DFT results

With DFT-r2SCAN, we obtain for Sc4GaBiO (space group Cmcm) a nearest neighbours (Sc–O) of 2.12 Å, a nearest neighbours (Sc–Ga) of 2.84 Å and a nearest neighbours (Sc–Bi) of 2.99 Å.
Calculations on SrTa4S8 (space group P-1) with r2SCAN+rVV10 yield a nearest neighbours (Ta–S) of 2.45 Å and a nearest neighbours (Sr–S) of 2.82 Å.
Calculations on LaPd2Pt3 (space group P6/mmm) with DFT-r2SCAN yield a nearest neighbours (Pt–Pt) of 2.68 Å, a nearest neighbours (Pd–Pt) of 2.71 Å and a nearest neighbours (La–Pd) of 3.10 Å.
Calculations on BaIr2Ge2 (space group I4/mmm) with DFT-r2SCAN yield a nearest neighbours (Ir–Ge) of 2.45 Å and a nearest neighbours (Ba–Ge) of 3.45 Å.
Calculations on La3Pt2Si2N3 (space group I4/mmm) with DFT-r2SCAN yield a nearest neighbours (Si–N) of 1.72 Å, a nearest neighbours (Pt–Si) of 2.42 Å and a nearest neighbours (La–N) of 2.45 Å.
With DFT-r2SCAN, we obtain for LaMgGeF (space group P4/nmm) a nearest neighbours (La–F) of 2.60 Å and a nearest neighbours (Mg–Ge) of 2.73 Å.
With r2SCAN+rVV10, we obtain for LaGaSe2 (space group Cm) a nearest neighbours (Ga–Se) of 2.47 Å and a nearest neighbours (La–Se) of 3.09 Å.
Calculations on SrRu2B2 (space group I4/mmm) with DFT-r2SCAN yield a nearest neighbours (Ru–B) of 2.09 Å and a nearest neighbours (Sr–B) of 3.20 Å.
With r2SCAN+U, we obtain for Mn3OF5 (space group P2/m) a nearest neighbours (Mn–O) of 1.92 Å and a nearest neighbours (Mn–F) of 2.07 Å.
With r2SCAN+U, we obtain for CsBaPuCl6 (space group P-31c) a nearest neighbours (Pu–Cl) of 2.74 Å, a nearest neighbours (Ba–Cl) of 3.07 Å and a nearest neighbours (Cs–Cl) of 3.51 Å.
Calculations on KGaGeTe3 (space group Cmcm) with r2SCAN+rVV10 yield a nearest neighbours (Ga–Te) of 2.58 Å, a nearest neighbours (Ge–Te) of 2.96 Å and a nearest neighbours (K–Te) of 3.59 Å.
Calculations on HgIn2NpBr6 (space group R3) with r2SCAN+U yield a nearest neighbours (Np–Br) of 2.77 Å, a nearest neighbours (In–Br) of 3.26 Å and a nearest neighbours (Hg–In) of 3.42 Å.
With r2SCAN+rVV10, we obtain for Rb3NaTh2Te6 (space group C2/m) a nearest neighbours (Th–Te) of 2.97 Å, a nearest neighbours (Na–Te) of 3.26 Å and a nearest neighbours (Rb–Te) of 3.58 Å.
Calculations on Ca5LaAu6 (space group Cmmm) with DFT-r2SCAN yield a nearest neighbours (Ca–Au) of 3.12 Å and a nearest neighbours (La–Au) of 3.15 Å.
Calculations on Rb6ZnS4 (space group P63mc) with r2SCAN+rVV10 yield a nearest neighbours (Zn–S) of 2.42 Å and a nearest neighbours (Rb–S) of 3.24 Å.
Calculations on Li2CrUSe4 (space group P2/m) with DFT-r2SCAN yield a nearest neighbours (Cr–Se) of 2.66 Å, a nearest neighbours (Li–Se) of 2.68 Å and a nearest neighbours (U–Se) of 2.81 Å.
Calculations on BaPuO4(OH)·H2O (space group P-1) with DFT-r2SCAN yield a nearest neighbours (O–H) of 0.97 Å, a nearest neighbours (Pu–O) of 1.86 Å and a nearest neighbours (Ba–O) of 2.65 Å.
Calculations on bcc Co with DFT-r2SCAN yield a nearest neighbours (Co–Co) of 2.42 Å.
Calculations on La2MnIr3Ge4 (space group P-4m2) with DFT-r2SCAN yield a nearest neighbours (Ir–Ge) of 2.49 Å, a nearest neighbours (Mn–Ge) of 2.57 Å and a nearest neighbours (La–Ir) of 3.27 Å.
With DFT-r2SCAN, we obtain for Ca7Au3 (space group P63mc) a nearest neighbours (Ca–Au) of 2.98 Å.
With DFT-r2SCAN, we obtain for La3SnC (space group P-1) a nearest neighbours (C–C) of 1.40 Å, a nearest neighbours (La–C) of 2.33 Å and a nearest neighbours (La–Sn) of 3.43 Å.
Calculations on Ni2MnIn (space group Fm-3m) with DFT-r2SCAN yield a nearest neighbours (Ni–In) of 2.61 Å and a nearest neighbours (Ni–Mn) of 2.61 Å.
Calculations on HfRhPdZn (space group I-4m2) with DFT-r2SCAN yield a nearest neighbours (Hf–Pd) of 2.74 Å, a nearest neighbours (Hf–Rh) of 2.74 Å and a nearest neighbours (Rh–Zn) of 2.74 Å.
With DFT-r2SCAN, we obtain for SnTa3(PO4)6 (space group R3) a nearest neighbours (P–O) of 1.51 Å, a nearest neighbours (Ta–O) of 1.95 Å and a nearest neighbours (Sn–O) of 2.02 Å.
Calculations on Nb11Mo (space group Cmmm) with DFT-r2SCAN yield a nearest neighbours (Nb–Mo) of 2.80 Å and a nearest neighbours (Nb–Nb) of 2.82 Å.
Calculations on CeAlSi2 (space group P-3m1) with DFT-r2SCAN yield a nearest neighbours (Si–Si) of 2.40 Å, a nearest neighbours (Al–Si) of 2.49 Å and a nearest neighbours (Ce–Si) of 3.09 Å.
With DFT-r2SCAN, we obtain for Ti2PdAl (space group Cmmm) a nearest neighbours (Pd–Al) of 2.77 Å and a nearest neighbours (Ti–Ti) of 2.77 Å.
Calculations on La2Au3ZnAl4 (space group P-4m2) with DFT-r2SCAN yield a nearest neighbours (Au–Al) of 2.54 Å, a nearest neighbours (Zn–Al) of 2.61 Å and a nearest neighbours (La–Al) of 3.35 Å.
Calculations on SrCa2Au6 (space group Immm) with DFT-r2SCAN yield a nearest neighbours (Au–Au) of 2.77 Å, a nearest neighbours (Ca–Au) of 3.00 Å and a nearest neighbours (Sr–Au) of 3.14 Å.
Calculations on C20H22N8Pd (space group P-1) with r2SCAN+rVV10 yield a nearest neighbours (C–H) of 1.08 Å, a nearest neighbours (C–N) of 1.34 Å, a nearest neighbours (N–N) of 1.34 Å and a nearest neighbours (Pd–N) of 2.00 Å.
With DFT-r2SCAN, we obtain for PbZrSiO5 (space group C2/c) a nearest neighbours (Si–O) of 1.64 Å, a nearest neighbours (Zr–O) of 2.01 Å and a nearest neighbours (Pb–O) of 2.31 Å.
With r2SCAN+rVV10, we obtain for La6Sb2Te3S (space group C2/m) a nearest neighbours (La–S) of 2.94 Å, a nearest neighbours (La–Sb) of 3.17 Å and a nearest neighbours (La–Te) of 3.22 Å.